hafnon (hafnium orthosilicate), substitutional Al impurity at the Si site (Al_Si), 0 charge state, S = 1/2, symmetry close to Cs by r²SCAN on HSE06 geometries (remark: a lower, rearranged state exists) → net spin magnetization summed over all Al sites -0.01 electrons, net spin magnetization summed over all Hf sites -0.03 electrons, net spin magnetization summed over all O sites 1.04 electrons, net spin magnetization summed over all Si sites -0.01 electrons
amorphous Si3N4 with 4.3 F and 4.3 NH per nm² by HSE06 ΔSCF on r²SCAN+rVV10 geometries (remark: its lab check passed, but had no case like this; one small patch, and a learned potential made the glass; the surface is metastable, as it has a lower form) → Si 2p3/2 core ionization energy at an interior site around 5 Å deep (from the vacuum level, calibrated to one experimental peak) 107.09 eV, N 1s core ionization energy at an interior site around 5 Å deep (from the vacuum level, calibrated to one experimental peak) 402.91 eV
a free-standing (100) film of 6 cation layers cut from antipolar orthorhombic (Pbca) ZrO2, indexed on a 10.1 × 5.3 × 5.1 Å cell, with 1 NH3 taken up on each face per 27 Å² cell by HSE06 on r²SCAN+rVV10 geometries (remark: not checked against measurements; sensitive to the arrangement of H; the k-mesh can miss a band edge) → VBM depth below the mean vacuum level of the two faces 6.17 eV, electron affinity averaged over both surfaces 0.91 eV, calculated bandgap (counting any surface states) 5.27 eV
bare C54-TiSi2(001), surface Ti atom (bonded to 8 Si, and to Cl of the adsorbate; 0.1 Å above the adsorbate-free surface's top heavy atom) beside reacted SiMe3Cl (split into C3H9Si (on Si and Ti) and Cl (on Ti)), coverage 0.64 per nm² by RPBE ΔSCF on r²SCAN+rVV10 geometries (remark: its lab check passed, but had no case like this; the thin slab distorts; the surface is metastable, as it has a lower form; other products may be lower) → ΔEB(Ti 2p3/2) relative to the substrate line 0.87 eV
thermal atomic layer deposition of NiSi from NiCl2 followed by SiH2I2 on the mixed Ni/Si-terminated NiSi(111) surface, doses: 10 Pa for 2 s then 100 Pa for 10 s, with 5 s purges by a mean-field microkinetic model on optB88-vdW//rev-vdW-DF2 (worse than guessing on published processes) (remark: this model missed its lab check; growth from the precursor alone may be false; some by-products' volatility is assumed; self-limited growth; the amount may depend on the film's assumed reach) → net areal density of Ni atoms added per cycle at 200 °C 17 atoms/nm², net areal density of Si atoms added per cycle at 200 °C 17 atoms/nm², net areal density of Ni atoms added per cycle at 300 °C 19 atoms/nm², net areal density of Si atoms added per cycle at 300 °C 21 atoms/nm², net areal density of Ni atoms added per cycle at 400 °C 22 atoms/nm², net areal density of Si atoms added per cycle at 400 °C 26 atoms/nm²
O at an interstitial site in amorphous In-Ga-Zn oxide (In:Ga:Zn = 3:1:1 at. ratio), at a site where it rests at charge 0 as a peroxide ion, with O bonded to Ga at 1.97 Å, In at 2.19 Å, and O bonded to Zn at 2.01 Å, In at 2.20 Å, Fermi level at the conduction band minimum, against ½O2 by HISS (remark: a learned potential made the glass; not checked against measurements, and a related check on crystals missed; one site in one model) → energy required to form the defect in charge state 0 0.76 eV, energy required to form the defect in charge state -2 -0.61 eV
the gas-phase reaction SbH2F → SbH + HF by r²SCAN-D4//PBE0-D3(BJ) (remark: not checked against measurements; the products need a change of spin) → enthalpy of activation at 298 K (one step) 216.1 kJ mol⁻¹
clean (-111) surface of HfO2 in the monoclinic phase, band of the rock of CH3 bonded to N (the 2nd highest in wavenumber of 3 such; 3 modes per cell) at the reacting site after the step SiMe3(NMe2) → SiMe3* + NMe2*, 1.3 nm² surface cell by rev-vdW-DF2 (remark: not checked against measurements; the product may have lower forms) → out-of-plane IR intensity per cell 3.4 km/mol
gaseous Ru(OMe)⁻, quintet, anion of: methoxoruthenium by ωB97X-D3(BJ) (remark: a ground state's spin is unsure) → Ru-O internuclear distance 2.005 angstrom
4H-carborundum, Ti–F defect pair (Ti_Si–F_C), 4H polytype, charge -1, C1 symmetry, atom: the defect's F, with 1 Si and 1 Ti as neighbours by RPBE at r²SCAN's lattice → highest single-atom vibrational wavenumber with all other atoms frozen 690 cm^-1
low quartz (silicon dioxide), substitutional Nb impurity at the Si site (Nb_Si), M_tot = 1 μ_B at q = 0, M_tot = 2 μ_B at q = -1 by DD-r²SCAN (remark: such values missed their lab check) → photon energy of vertical emission on electron capture at charge 0, if radiative 0.98 eV, vertical optical ionization energy, electron to the conduction band, initial charge state -1 3.73 eV, vertical emission energy for recombination of a valence band hole with the defect in charge state -1 6.85 eV, optical ionization energy (vertical) for hole detrapping from charge 0 9.60 eV
reaction cyclo[CH(SiI)CHCHCHCH]* → cyclo[CH(Si)CHCHCHCH]* + I* on Si-terminated hexagonal MoSi2(10-11) by harmonic transition-state theory on optB88-vdW//rev-vdW-DF2 (remark: the same calculation in rev-vdW-DF2 missed its lab check on barriers) → lg(k_fwd/s⁻¹) at 200 °C 7.1, lg(k_fwd/s⁻¹) at 300 °C 8.0, lg(k_fwd/s⁻¹) at 400 °C 8.7